Calculated properties

At the transition-state theory on r2SCAN+rVV10 level, the reaction Hf(MeCp)2Me(OMe) → Hf(MeCp)2(OMe)* + Me* (Hf(MeCp)2Me(OMe) = methoxo(methyl)bis(methylcyclopentadienyl)hafnium) at a full inhibitor layer of 3-hexyne (bound by hexyne → C6H9* + ½ H2; 3.2 per nm²), less one molecule per cell, on clean (0001) facet of Ru (in-plane cell area 1.57 nm², pressure of the gas 10 Pa) (remark: not checked against measurements; a product has no bond to the surface, and might desorb; an unconfirmed saddle; the product can fall back, so it assumes a further step that takes 1 s; with estimated vibrations) shows a log10 of the net rate per site in s⁻¹, ignoring competing reactions (150 °C) of -16.8, a log10 of the net rate per site in s⁻¹, ignoring competing reactions (250 °C) of -17.0 and a log10 of the net rate per site in s⁻¹, ignoring competing reactions (350 °C) of -17.1.
At the optB88-vdW//r2SCAN+rVV10 level, the reaction Mo(CO)6 → Mo(CO)5* + CO* at a full inhibitor layer of methanesulfonic acid (bound by MeSO3H → CH3SO3* + ½ H2; 5.9 per nm²) on bare Mo(110) (1.54 nm² cell) (remark: not checked against measurements; from a constrained structure, not a true saddle; the inhibitors move aside, over an unknown barrier) shows a transition-state energy (relative to the separated reactants) of 5.82 eV, an activation barrier (from the adsorbed state) of 6.41 eV and a shift of the transition-state energy by the inhibitor (inhibited less uninhibited surface, each at its best site) of 10.14 eV.